At the DFT-HSE06 level, Na5SiAs3 (#14) shows a theoretical E_g (direct) of 1.59 eV, a D_calc of 2.97 g/cm3 and an E_hull (compound itself excluded from the hull) of -41 meV atom⁻¹. According to phonons alone in r2SCAN, at 300 K, NiRhAs (#129) has an electronic mean free path ℓ at T = 300 K from r²SCAN, with any spin–orbit coupling correction included of 22.5 nm and an intrinsic (phonon-limited) resistivity ρ_e-ph at T = 300 K (r²SCAN plus SOC correction, if any) of 13.54 μΩ-cm. At the r2SCAN+rVV10, from the optical spectrum level, PaN (Fm-3m) shows a Drude plasma energy ħω_p of 4.72 eV. At the Boltzmann equation in r2SCAN+rVV10 level, MnSb2Se4 (#12) (remark: without scattering by spins) shows an average lattice thermal conductivity at 300 K (r2SCAN+rVV10) of 1.35 W/m-K.